First-principles data

According to DFT (r2SCAN), the boron-fluorine pair (B_Ga–Fᵢ) in wurtzite GaN (charge -1, C3v symmetry, local vibrational mode: the 7th highest of 7, in a phonon gap) has a share of the mode's kinetic energy (on the defect's F) of 0.34, a share of the mode's kinetic energy (on the defect's B) of 0.13, a share of the mode's kinetic energy (on an N 2.16 Å from the defect's F) of 0.10, a share of the mode's kinetic energy (on a nearby N, the highest in share of 3 such) of 0.05, a share of the mode's kinetic energy (on a nearby N, the 2nd highest in share of 3 such) of 0.04 and a share of the mode's kinetic energy (on an N 1.62 Å from the defect's B) of 0.04.

At the DFT (r2SCAN) level, the magnesium-titanium pair (Mg_Si–Ti_Si) in 4H-SiC (4H polytype, charge -2, C1 symmetry, local vibrational mode: the 4th highest of 5, mostly of atoms other than the defect's Mg, in a phonon gap) shows a share of the mode's kinetic energy (on a C 2.08 Å from the defect's Mg) of 0.29, a share of the mode's kinetic energy (on a C 2.09 Å from the defect's Mg) of 0.16, a share of the mode's kinetic energy (on a nearby C, the higher in share of 2 such) of 0.07, a share of the mode's kinetic energy (on a nearby C, the lower in share of 2 such) of 0.06, a share of the mode's kinetic energy (on the defect's Mg) of 0.06 and a share of the mode's kinetic energy (on a C 2.07 Å from the defect's Mg) of 0.04.